Calculations on the reaction O-H* + InCp → O-In* + CpH (first ligand exchange) on hydroxylated rutile SnO2(110) with 4.7 terminal OH and 4.7 bridging OH per nm² (cell cross-section 1.29 nm² parallel to the surface) with transition-state theory on rev-vdW-DF2//r2SCAN+rVV10 (remark: r2SCAN+rVV10 missed its lab check on barriers; a higher saddle may lie on the way; sensitive to the slab's thickness; the path was followed in a higher electronic state) yield a log10 of the rate constant of crossing the barrier in s⁻¹ (from the adsorbed state, 100 °C) of -0.3, a log10 of the rate constant of crossing the barrier in s⁻¹ (from the adsorbed state, 200 °C) of 2.8, a log10 of the rate constant of crossing the barrier in s⁻¹ (from the adsorbed state, 300 °C) of 4.8 and a log10 of the rate constant of crossing the barrier in s⁻¹ (from the adsorbed state, 400 °C) of 6.2.

Calculations on a surface O atom (bonded to H and Hf, and to Mg of the adsorbate; 0.2 Å below the adsorbate-free surface's top heavy atom) beside the adsorbed product of the step O-H* + MgCp2 → O-Mg(C5H5)* + CpH on hydroxylated (-111) facet of m-HfO2 bearing 2.3 terminal and 2.3 bridging OH groups plus 2.3 adsorbed H2O per nm² (areal coverage of 0.76 per square nanometer) with r2SCAN ΔSCF on r2SCAN+rVV10 geometries (remark: its lab check passed, but had no case like this; the product may have lower forms) yield a core-level O 1s binding energy (from the vacuum level of the adsorbate-free surface, calibrated to one measured line) of 536.27 eV, a core-level O 1s binding-energy shift (relative to the substrate's own line) of 1.53 eV, an initial-state part of the O 1s shift (relative to the substrate's own line) of 0.33 eV and a final-state (screening) part of the O 1s shift (relative to the substrate's own line) of 1.20 eV.

With r2SCAN, we obtain for Si at the coincidence interface of Rh(111) with Ti(0001) (one solute atom per 1.00 nm², matched at 16:13 surface cells, rotated by 13.9°, Ti strained by 1.6% and 1.6%) (remark: not checked against measurements; an idealized interface, with no sites tried inside the Ti; a lower structure may exist) a segregation energy from a substitutional site in bulk Rh (negative if bound) (most stable site) of 0.06 eV.

With LAK on r2SCAN geometries, we obtain for a Zn atom (bonded to 4 O at 1.93 to 2.00 Å) in amorphous Ga-Zn-O with Ga:Zn = 1:5 (no defects, quench #3) (remark: such values missed their lab check; a learned potential made the glass) a quadrupole coupling C_Q of ⁶⁷Zn of 25.3 MHz.

Calculations on a pair made of F substituting for O and Ga substituting for Mg in rock-salt MgO (charge +1, spin 1/2, about C4v symmetry, nucleus: Mg with 1 F at 1.95 Å and 5 O at 1.99 to 2.10 Å, 4.49 Å from the atom with the most spin) with HSE06 (remark: this charge is never the stable one) yield a quadrupole coupling eQVzz/h of ²⁵Mg of -3.20 MHz, a field-gradient asymmetry η of 0.00, a net spin on the atom (in its Voronoi cell) of 0.003 electrons, a net s spin on the atom (in its PAW sphere) of 0.001 electrons and a net p spin on the atom (in its PAW sphere) of 0.001 electrons.

With harmonic transition-state theory on r2SCAN+rVV10//rev-vdW-DF2, we obtain for the reaction Ir(MeCp)(cod)* → Ir(cyclo[CCH2CH2CHCHCH2CH2CH])(MeCp)* + H* on Ir(100) (cod: 1,5-cyclooctadiene) (remark: the same calculation in rev-vdW-DF2 missed its lab check on barriers) a log10 of the forward rate constant in s⁻¹ (200 °C) of 8.7, a log10 of the forward rate constant in s⁻¹ (300 °C) of 9.5, a log10 of the forward rate constant in s⁻¹ (400 °C) of 10.1 and a log10 of the reaction probability per collision from the gas (300 °C) of 0.0.

With HISS, we obtain for a pair made of an As substitutional and an As substitutional in diamond cubic Si in Fd-3m (total spin moment of 0 μB in the +2 charge state and 1 μB in the +1 charge state) (remark: the pair isn't bound at some charges; this method missed its lab check) a transition level above valence band (+2/+1) of 0.75 eV and a transition level below conduction band (+2/+1) of 0.67 eV.

Calculations on gaseous HOCl (name: hypochlorous acid) with binary-encounter-Bethe (BEB) theory on G0W0 levels//ωB97X-D3(BJ) (remark: not checked against measurements) yield a total electron-impact ionization cross section at 100 eV of 5.24 Å², a total electron-impact ionization cross section at 200 eV of 4.28 Å², a total electron-impact ionization cross section at 500 eV of 2.56 Å² and a total electron-impact ionization cross section at 1000 eV of 1.56 Å².